Computed values

compound; case; functional; remark; result
amorphous SiO2 with 2.1 OSiMe3 and 2.1 OH per nm²; "C atom (in C11H20O2; bonded to 3 H and C; one of 6 alike) of reacted 2,2,6,6-tetramethyl-3,5-heptanedione (enol) (turned into C12H23O2 (with CH3 from the slab, on Si)), coverage 0.69 per nm²"; PBEsol ΔSCF on r2SCAN+rVV10 geometries; "not checked against measurements; one small patch, and a learned potential made the glass; the surface is metastable, as it has a lower form; other products may be lower"; core-level C 1s binding-energy shift (relative to C bonded to 3 H and C in gaseous Hthd, a mean over 6 such atoms) -1.02 eV
OH/H-terminated Si(100)-(2×1) (one of each per dimer, all OH on the same side of the dimer row); "C atom (in a molecule with no bond to the surface; bonded to 2 O and C) of intact adsorbed EtCOOH, adsorbate coverage of 0.85 per nm²"; r2SCAN ΔSCF on r2SCAN+rVV10 geometries; "not checked against measurements; the surface is metastable, as it has a lower form; at best metastable, as a reacted form is lower; less sure, as electrons probably drifted into a level that the hole pulls down"; "core-level C 1s binding-energy shift relative to C bonded to 2 O and C in gaseous EtCOOH -1.44 eV; final-state (screening) part of the C 1s shift (relative to C bonded to 2 O and C in gaseous EtCOOH) -1.73 eV"
bare zinc-blende ZnS(110); C atom (bonded to 3 H and O) of intact adsorbed MeOH, adsorbate coverage of 0.82 per nm²; PBEsol ΔSCF on r2SCAN+rVV10 geometries; not checked against measurements; C 1s core-level shift (CLS) with respect to carbon bonded to 3 H and one O in the free methanol molecule -0.53 eV
hydroxylated hexagonal La2O3(0001) with a surface OH concentration of 10.0 × 10¹⁴ cm⁻²; "C atom (in C2H3O2; bonded to 3 H and C) of the adsorbed product of the step OH* + AcOH → OAc* + H2O, adsorbate coverage of 0.83 per nm²"; PBEsol ΔSCF on r2SCAN+rVV10 geometries; "not checked against measurements; one of several forms of this termination; the surface is metastable, as it has a lower form; the product may have lower forms; a little less sure, as it converged slowly"; C 1s core-electron binding energy shift (ΔCEBE) relative to C bound to 3 H and C in an isolated AcOH molecule -1.88 eV
bare TiN(100) surface; "C atom (in C6H14N; bonded to 3 H and C; one of 4 alike) of the adsorbed product of the step SiH3(NiPr2) → SiH3* + NiPr2*, adsorbate coverage of 0.86 per nm²"; PBEsol ΔSCF on r2SCAN+rVV10 geometries; "not checked against measurements; the product may have lower forms; the hole is probably overscreened in this small cell"; EB(C 1s) + Φ(adsorbate-free surface) − EB(C 1s, C bonded to 3 H and C in SiH3(NiPr2) gas) -2.23 eV
bare cubic TaN(100), distorted; "C atom (in C12H30N4W; bonded to 3 H and C; one of 6 alike) of reacted W(NtBu)2(NMe2)2 (split into C10H24N3W (on N and Ta) and C2H6N (on Ta)), coverage 0.65 per nm²"; PBEsol ΔSCF on r2SCAN+rVV10 geometries; "not checked against measurements; the thin slab distorts; the surface is metastable, as it has a lower form; the slab is probably too thin, so it may be 0.4 eV off; other products may be lower; the hole is probably overscreened in this small cell"; core-level C 1s binding-energy shift (relative to C bonded to 3 H and C in gaseous W(NtBu)2(NMe2)2, after adding the adsorbate-free surface's work function) -1.07 eV
(111) surface of iridium with 25% of its fcc hollows occupied by oxygen in a 2×2 superstructure; "C atom (in C3H9AlN; bonded to 3 H and N; one of 3 alike) of reacted AlH3(NMe3) (split into C3H11AlN (on Ir and O) and H (on Ir)), adsorbate coverage of 0.98 per nm²"; PBEsol ΔSCF on r2SCAN+rVV10 geometries; "not checked against measurements; other products may be lower; the hole is probably overscreened in this small cell"; core-level C 1s binding-energy shift (relative to C bonded to 3 H and N in gaseous AlH3(NMe3), after adding the adsorbate-free surface's work function) 0.50 eV
hydroxylated (0001) slab of wurtzite ZnO (bridging OH: 5.6 nm⁻²); "C atom (in C4H10Al; bonded to 2 H, C and Al; C-C 1.54 Å, C-Al 1.97 Å) of reacted AlEt3 (split into C4H10Al (on O) and C2H5 (on Zn)), adsorbate coverage of 0.92 per nm²"; r2SCAN ΔSCF on r2SCAN+rVV10 geometries; "not checked against measurements; the slab has an unscreened polarization field; other products may be lower"; "C 1s binding energy shift relative to C bonded to 2 H, C and Al in gas-phase triethylaluminum -2.67 eV; initial-state effect on the C 1s BE shift, referenced to C with 2 H, C and Al neighbours in gas-phase triethylaluminium -1.84 eV; core-hole screening contribution to the C 1s BE shift, referenced to C bonded to 2 H, C and Al in gaseous Al(C2H5)3 -0.83 eV"
bare Mo(110) slab; C atom (bonded to H, 2 C and Ru, and to Mo of the surface) of intact adsorbed (2,4-dimethylpentadienyl)(ethylcyclopentadienyl)ruthenium, adsorbate coverage of 0.89 per nm²; r2SCAN ΔSCF on r2SCAN+rVV10 geometries; "not checked against measurements; partly dissociated, with a bond stretched by over 18%"; "core-level C 1s binding-energy shift (relative to C bonded to H, 2 C and Ru in gaseous Ru(EtCp)(dmpd), 1.42, 1.43 and 2.20 Å from its heavy neighbours, after adding the adsorbate-free surface's work function) -0.39 eV; initial-state part of the C 1s shift (relative to C bonded to H, 2 C and Ru in gaseous Ru(EtCp)(dmpd), 1.42, 1.43 and 2.20 Å from its heavy neighbours, after adding the adsorbate-free surface's work function) 1.90 eV; final-state (screening) part of the C 1s shift (relative to C bonded to H, 2 C and Ru in gaseous Ru(EtCp)(dmpd), 1.42, 1.43 and 2.20 Å from its heavy neighbours, after adding the adsorbate-free surface's work function) -2.29 eV"
4H-SiC/SiO2 heterostructure formed on the polar faces; "C atom (bonded to 3 Si at 1.85 to 1.86 Å and 1 Sb at 2.16 Å; bonded to the added Sb; 1.4 Å into the 4H-SiC from the interface at the Si face (0001) of 4H-SiC) at a Si dangling bond (backed by three C) with Sb in place of the Si (charge 0; 0.3 Å into the 4H-SiC from the interface at the Si face (0001) of 4H-SiC) in a stack"; HSE06 ΔSCF; "atoms' shifts narrowly missed their lab check; one small model of the interface"; ΔEB(C 1s) relative to the same atom in the defect-free system -0.12 eV
β-silicon nitride; Ti-C pair (TiSi–CSi), charge 0, atom: C with 4 N at 1.47 to 1.55 Å, part of the defect; HSE06 ΔSCF on r2SCAN geometries; such values missed their lab check; C 1s XPS chemical shift vs. C on the Si site (q = 0) -0.15 eV
amorphous HfO2 with 6.7 OH per nm²; "C atom (in CHF2; bonded to H and 2 F, and to O of the surface) of reacted CF2 (turned into CHF2 (with H from the slab, on Hf and O)), coverage 0.84 per nm²"; r2SCAN ΔSCF on r2SCAN+rVV10 geometries; "not checked against measurements; one small patch, and a learned potential made the glass; other products may be lower"; "C 1s binding energy shift relative to C bonded to 2 F in gas-phase CF2 -3.13 eV; initial-state term of ΔEB(C 1s) relative to C attached to 2 F in CF2 gas -0.71 eV; final-state relaxation contribution to the C 1s chemical shift from carbon bonded to 2 fluorine atoms in the free CF2 molecule -2.42 eV"
amorphous Al2O3 surface at a coverage of 7.2 OH per nm²; "C atom (in a molecule with no bond to the surface; bonded to 2 H, C and Ru; one of 2 alike) of intact adsorbed tricarbonyl(2,3-dimethylbutadiene)ruthenium, adsorbate coverage of 0.90 per nm²"; HSE06 ΔSCF on r2SCAN+rVV10 geometries; "not checked against measurements; one small patch, and a learned potential made the glass; the surface is metastable, as it has a lower form"; core-level C 1s binding-energy shift (relative to C bonded to 2 H, C and Ru in gaseous Ru(dmbd)(CO)3) -0.43 eV
bare Cu(111) slab; "C atom (in C8H13Pt; bonded to H, 2 C and Pt; one of 4 alike) of the adsorbed product of the step Pt(MeCp)Me3 → Pt(MeCp)Me2* + Me*, adsorbate coverage of 1.14 per nm²"; r2SCAN ΔSCF on r2SCAN+rVV10 geometries; "not checked against measurements; the product may have lower forms; the hole is probably overscreened in this small cell; a charge-transfer final state, so the main line may lie higher"; "core-level C 1s binding-energy shift (relative to C bonded to H, 2 C and Pt in gaseous Pt(MeCp)Me3, C-C 1.43 Å, C-Pt 2.33 Å, after adding the adsorbate-free surface's work function) -0.62 eV; final-state (screening) part of the C 1s shift (relative to C bonded to H, 2 C and Pt in gaseous Pt(MeCp)Me3, C-C 1.43 Å, C-Pt 2.33 Å, after adding the adsorbate-free surface's work function) -2.08 eV"
clean C54 TiSi2(001) surface; "C atom (in C6H18HfN3; bonded to 3 H and N; C-N 1.45 Å) of reacted HfCp(NMe2)3 (split into C6H18HfN3 (on Si and Ti) and C5H5 (on Ti)), adsorbate coverage of 0.64 per nm²"; r2SCAN ΔSCF on r2SCAN+rVV10 geometries; "not checked against measurements; the thin slab distorts; the surface is metastable, as it has a lower form; other products may be lower; the hole is probably overscreened in this small cell; a charge-transfer final state, so the main line may lie higher"; "work-function-corrected C 1s BE shift (adsorbate-free surface Φ added) relative to C coordinated to 3 H and one N in tris(dimethylamino)cyclopentadienylhafnium vapor -0.62 eV; final-state (screening) part of the C 1s shift (relative to C bonded to 3 H and N in gaseous HfCp(NMe2)3, after adding the adsorbate-free surface's work function) -1.81 eV"
bare Co(0001) slab; "C atom (bonded to 3 H and C; one of 2 alike) of intact adsorbed acetylacetone (enol), adsorbate coverage of 1.19 per nm²"; PBEsol ΔSCF on r2SCAN+rVV10 geometries; not checked against measurements; core-level C 1s binding-energy shift (relative to C bonded to 3 H and C in gaseous Hacac, a mean over 2 such atoms, after adding the adsorbate-free surface's work function) -1.43 eV
bare Rh(111); "C atom (bonded to H and 2 C, and to Rh of the surface; one of 4 alike) of intact adsorbed RuCp2, coverage 1.01 per nm²"; PBEsol ΔSCF on r2SCAN+rVV10 geometries; "not checked against measurements; partly dissociated, with a bond stretched by over 18%; at best metastable, as a reacted form is lower"; EB(C 1s) + Φ(adsorbate-free surface) − EB(C 1s, C bonded to H, 2 C and Ru in RuCp2 gas) -1.10 eV
Ru(0001)-p(2×2)-O (θ = 1/4, hcp sites); "C atom (bonded to H, 2 C and Ru; one of 5 alike) of intact adsorbed (2,4-dimethylpentadienyl)(ethylcyclopentadienyl)ruthenium, adsorbate coverage of 0.99 per nm²"; PBEsol ΔSCF on r2SCAN+rVV10 geometries; not checked against measurements; core-level C 1s binding-energy shift (relative to C bonded to H, 2 C and Ru in gaseous Ru(EtCp)(dmpd), a mean over 5 such atoms, after adding the adsorbate-free surface's work function) 0.40 eV
monoclinic ZrO2 with a fluorinated (001) face carrying bridging fluorine at an areal density of 7.5 nm⁻²; "C atom (in C3H9Si; bonded to 3 H and Si; C-Si 1.87 Å) of reacted SiMe3Cl (split into C3H9Si (on O) and Cl (on Zr)), adsorbate coverage of 0.93 per nm²"; HSE06 ΔSCF on r2SCAN+rVV10 geometries; "not checked against measurements; other products may be lower"; core-level shift (CLS) of C 1s relative to the C atom with 3 H and one Si as nearest neighbors in the free Me3SiCl molecule -0.59 eV
TiO2(001) (anatase, hydroxylated, terminal OH at 4.7 nm⁻²); "C atom (in C5H5Mg; bonded to H, 2 C and Mg; one of 5 alike) of the adsorbed product of the step O-H* + MgCp2 → O-Mg(C5H5)* + CpH, adsorbate coverage of 0.78 per nm²"; HSE06 ΔSCF on r2SCAN+rVV10 geometries; "not checked against measurements; the real surface's full reconstruction is left out; the product may have lower forms"; ΔBE(C 1s) vs. C bonded to H, 2 C and Mg in MgCp2(g) -1.27 eV
bare MgO(100) surface; "C atom (in a molecule with no bond to the surface; bonded to 3 H and N; one of 6 alike) of intact adsorbed HfCp(NMe2)3, adsorbate coverage of 0.71 per nm²"; r2SCAN ΔSCF on r2SCAN+rVV10 geometries; not checked against measurements; "C 1s CLS (reference: C bonded to 3 H and 1 N in CpHf(NMe2)3 gas) -0.29 eV; C 1s core-level shift in the initial-state approximation, referenced to C bonded to 3 H and N in gaseous tris(dimethylamido)cyclopentadienylhafnium 0.67 eV; final-state component of the C 1s CLS vs C bonded to 3 H and N in HfCp(NMe2)3(g) -0.96 eV"
bare NiSi(010), in the setting Pnma, whose b is the shortest axis; "C atom (bonded to 2 H, N and C; one of 4 alike) of intact adsorbed Zr(NEtMe)4, coverage 0.44 per nm²"; RPBE ΔSCF on r2SCAN+rVV10 geometries; "not checked against measurements; the thin slab distorts; the surface is metastable, as it has a lower form; partly dissociated, with a bond stretched by over 18%; a charge-transfer final state, so the main line may lie higher"; core-level C 1s binding-energy shift (relative to C bonded to 2 H, N and C in gaseous Zr(NEtMe)4, after adding the adsorbate-free surface's work function) -0.07 eV
bare Pt(111); "C atom (in C2H6Si; bonded to 3 H and Si; one of 2 alike) of the adsorbed product of the step SiMe3* → SiMe2* + Me* (earlier: SiMe3(NMe2) dissociates at its bond to NMe2), coverage 0.94 per nm²"; RPBE ΔSCF on r2SCAN+rVV10 geometries; "not checked against measurements; the program warned about the relaxation's electronic state; the product may have lower forms"; core-level C 1s binding-energy shift (relative to C bonded to 3 H and Si in gaseous SiMe3(NMe2), after adding the adsorbate-free surface's work function) -0.59 eV
clean (100) surface of germanium with p(2×2) ordering of buckled dimers; "C atom (bonded to 3 H and Si; one of 3 alike) of intact adsorbed SiMe3(OMe), adsorbate coverage of 0.78 per nm²"; r2SCAN ΔSCF on r2SCAN+rVV10 geometries; not checked against measurements; "C 1s CLS relative to the C bound to 3 H and Si in gas-phase SiMe3(OMe) -0.50 eV; initial-state part of the C 1s shift (relative to C bonded to 3 H and Si in gaseous SiMe3(OMe)) 1.08 eV; final-state (screening) part of the C 1s shift (relative to C bonded to 3 H and Si in gaseous SiMe3(OMe)) -1.58 eV"
amorphous Ta2O5 surface at a coverage of 4.7 OH per nm²; "C atom (in C6H17HfN2O; bonded to 3 H and N; one of 2 alike) of the adsorbed product of the step O-Hf(NEtMe)3* + H2O → O-Hf(NEtMe)2(OH)* + HNEtMe (earlier: Hf(NEtMe)4 binds at O-H and loses NEtMe as HNEtMe), adsorbate coverage of 0.79 per nm²"; HSE06 ΔSCF on r2SCAN+rVV10 geometries; "not checked against measurements; one small patch, and a learned potential made the glass; the surface is metastable, as it has a lower form; the product may have lower forms"; C 1s binding-energy shift relative to gas-phase Hf(NEtMe)4 (C bonded to 3 H and N), averaged over 4 atoms of this kind -0.74 eV
bare AlN(10-10) surface; "C atom (in C2H6N; bonded to 3 H and N; C-N 1.46 Å) of reacted Sn(NMe2)4 (split into C4H12N2Sn (on Al and N), C2H6N (on Al and N) and C2H6N (on Al)), adsorbate coverage of 0.59 per nm²"; r2SCAN ΔSCF on r2SCAN+rVV10 geometries; "not checked against measurements; other products may be lower"; "C 1s core-level shift (CLS) referenced to C with 3 H and one N as bonded neighbors in the isolated Sn(NMe2)4 molecule -0.88 eV; initial-state C 1s binding-energy shift vs. C bound to 3 H and N in gas-phase TDMASn 0.32 eV; screening part of the carbon 1s chemical shift, ref. C bound to 3 H and N in gaseous TDMASn -1.20 eV"
bare Cu2O(111) surface; "C atom (in C5HF6O2; bonded to O and 2 C; one of 2 alike) of reacted hexafluoroacetylacetone (enol) (split into C5HF6O2 (on Cu) and H (on O)), adsorbate coverage of 0.81 per nm²"; PBEsol ΔSCF on r2SCAN+rVV10 geometries; "not checked against measurements; another termination may be more stable; the surface is metastable, as it has a lower form; includes a rearrangement of the slab; other products may be lower; less sure, as electrons probably drifted into a level that the hole pulls down"; core-level C 1s binding-energy shift (relative to C bonded to O and 2 C in gaseous Hhfac, a mean over 2 such atoms) -2.97 eV
gaseous tricarbonyl(nitrosyl)cobalt (Co(CO)3(NO)); "C atom (bonded to O and Co; one of 3 alike), isolated molecular species"; all-electron r2SCAN ΔSCF on r2SCAN+rVV10 geometries; -; C 1s binding energy shift relative to C bonded to 4 H in gas-phase CH4 3.00 eV